{"compound": "CaAu6In2", "space_group": "C2/m, no. 12", "method": "DFT (r2SCAN)", "bare intraband plasma frequency ħω_p [eV]": 5.44, "minimum unscreened plasma energy over polarizations [eV]": 5.06, "lowest plasmon energy [eV]": 10.60, "negative of the ratio of the real to the imaginary part of the permittivity at 633 nm": 0.72, "α_s (opaque sample) [%]": 28, "luminous transmittance T_lum for a 10 nm thin film [%]": 22}
{"compound": "Mo12NiSi3", "space_group": "Pmmm, no. 47", "method": "DFT (r2SCAN)", "bare intraband plasma frequency ħω_p [eV]": 3.73, "minimum unscreened plasma energy over polarizations [eV]": 2.65, "lowest plasmon energy [eV]": 23.16, "α_s (opaque sample) [%]": 35, "luminous transmittance T_lum for a 10 nm thin film [%]": 12, "energy width ΔE of the hyperbolic window [eV]": 0.00}
{"compound": "BaNiIrCu", "space_group": "R3m", "method": "DFT (r2SCAN)", "bare intraband plasma frequency ħω_p [eV]": 3.04, "minimum unscreened plasma energy over polarizations [eV]": 1.56, "lowest plasmon energy [eV]": 9.22, "α_s (opaque sample) [%]": 48, "luminous transmittance T_lum for a 10 nm thin film [%]": 24, "energy width ΔE of the hyperbolic window [eV]": 0.00}
{"compound": "Y4Cu3In", "space_group": "R-3m, no. 166", "method": "DFT (r2SCAN)", "bare intraband plasma frequency ħω_p [eV]": 3.66, "minimum unscreened plasma energy over polarizations [eV]": 3.60, "lowest plasmon energy [eV]": 12.18, "negative of the ratio of the real to the imaginary part of the permittivity at 633 nm": 0.04, "α_s (opaque sample) [%]": 46, "luminous transmittance T_lum for a 10 nm thin film [%]": 39}
{"compound": "YPt2B", "space_group": "P6_222, no. 180", "method": "DFT (r2SCAN)", "bare intraband plasma frequency ħω_p [eV]": 1.64, "minimum unscreened plasma energy over polarizations [eV]": 1.29, "α_s (opaque sample) [%]": 47, "luminous transmittance T_lum for a 10 nm thin film [%]": 26, "interband ε_2 averaged over 800–2500 nm": 34}
{"compound": "La2Ni3Ru", "space_group": "R-3m, no. 166", "method": "DFT (r2SCAN)", "bare intraband plasma frequency ħω_p [eV]": 3.25, "minimum unscreened plasma energy over polarizations [eV]": 3.09, "lowest plasmon energy [eV]": 10.10, "negative of the ratio of the real to the imaginary part of the permittivity at 633 nm": 0.13, "α_s (opaque sample) [%]": 39, "luminous transmittance T_lum for a 10 nm thin film [%]": 20}
{"compound": "Hf2ZrCo", "space_group": "P4/mmm, no. 123", "method": "DFT (r2SCAN)", "bare intraband plasma frequency ħω_p [eV]": 4.27, "minimum unscreened plasma energy over polarizations [eV]": 3.84, "lowest plasmon energy [eV]": 9.38, "negative of the ratio of the real to the imaginary part of the permittivity at 633 nm": 0.06, "α_s (opaque sample) [%]": 41, "luminous transmittance T_lum for a 10 nm thin film [%]": 23}
{"compound": "SrCaCuGe2Si", "space_group": "Fmmm", "method": "DFT (r2SCAN)", "bare intraband plasma frequency ħω_p [eV]": 1.84, "minimum unscreened plasma energy over polarizations [eV]": 1.43, "lowest plasmon energy [eV]": 13.43, "α_s (opaque sample) [%]": 58, "luminous transmittance T_lum for a 10 nm thin film [%]": 23, "energy width ΔE of the hyperbolic window [eV]": 0.00}